Q: What does LAK on r²SCAN geometries give for an O atom (neighbours Ga at 1.86 Å (which has 3 O), Ga at 1.90 Å (4 O), In at 2.48 Å (5 O); 3.23 Å from the defect) at an O vacancy holding one H (charge 0; as H on metal; the missing O was bonded to 1 In, 2 Ga and 1 Zn; nearest metals Ga at 1.9 Å, Zn at 2.1 Å, Ga at 2.5 Å, In at 2.7 Å and Ga at 3.3 Å) in a-In–Ga–Zn–O with cation ratio In:Ga:Zn = 2:3:1 (remark: a learned potential made the glass; it may ionize in a larger cell; this form is never the stable one in HSE06)?
A: The spin-up minus spin-down s-electron count in the atomic PAW sphere is 0.011 electrons and the p-orbital spin population in the atom's PAW sphere is 0.070 electrons.

Task: estimate the PBEsol ΔSCF on r²SCAN+rVV10 geometries result for a surface O atom (bonded to H and 2 Al, and to Al of the adsorbate; donating 2 H bonds to O; level with the adsorbate-free surface's top heavy atom) beside the adsorbed product of the step O-AlMe(OiPr)* + H2O2 → O-Al(OMe)(OiPr)* + H2O (earlier: AlMe2(OiPr) monomer binds at O-H and loses Me as CH4) on hydroxylated α-Al2O3(0001), with 15.3 bridging OH per nm² (coverage 0.73 per nm²) (remark: its lab check passed, but had no case like this; the product may have lower forms).
Answer: O 1s core ionization energy (relative to the vacuum level of the surface with no adsorbate, calibrated using one experimental peak) 535.79 eV and E$_{B}$(O 1s) − E$_{B}$(substrate O 1s) 1.45 eV

Q: What does binary-encounter-Bethe (BEB) theory on Hartree-Fock orbitals with an ωB97M-V threshold give for gaseous PF3 (name: phosphorus trifluoride) (remark: this method missed its lab check)?
A: The maximum total EI cross section is 5.19 Å².

Task: estimate the DFT (PBEsol) result for a single W adatom on Ir(111) covered by one pseudomorphic Cu layer (remark: not checked against measurements; the adatom is metastable, as it's lower once it enters or rearranges the surface; it may sink or react before it hops; it's partly embedded in the top layer; the added element's arrangement is assumed).
Answer: E$_{d}$ (hopping, easiest direction) 2.062 eV and E$_{a}$ (exchange mechanism, adatom with surface atom) 0.181 eV

Task: estimate the PBE0-D3(BJ)//ωB97X-D3(BJ) result for dissociative electron attachment to gas-phase BCl$_{2}$(NiPr$_{2}$) producing BCl$_{2}$⁻ and NiPr$_{2}$ (remark: not checked against measurements).
Answer: 0 K thermochemical limit for the reaction 3.88 eV

Q: What does r²SCAN-D4//ωB97X-D3(BJ) give for the gas-phase dissociative ionization e⁻ + InCl2(hmds) → InCl(hmds) + Cl⁺ + 2 e⁻ (hmds: bis(trimethylsilyl)amido) (remark: not checked against measurements)?
A: The 0 K thermochemical limit for the reaction is 16.84 eV.

Task: estimate the DD-PBE0 on HSE06 geometries result for a substitutional Cr impurity at the Zr site ($\mathrm{Cr_{Zr}}$) in monoclinic zirconium dioxide [P2$_{1}$/c, monoclinic] (charge -2, spin 2, about C1 symmetry, nucleus: Cr with 4 O at 1.98 to 2.12 Å, part of the defect and with the most spin).
Answer: integrated spin magnetization in the atom's Voronoi volume 3.697 electrons

Q: What does HSE06 hybrid DFT give for Zn_Al defect near the interface between amorphous Al$_{2}$O$_{3}$ and the amorphous InGaZnO$_{4}$ beneath it (0.9 Å into the amorphous Al2O3 from interface 1, at a site bonded to 4 O) (remark: one site in one model; this method missed its lab check)?
A: The A$_{iso}$(17O) of the atom with the highest spin population, q = 0 is -92.7 MHz.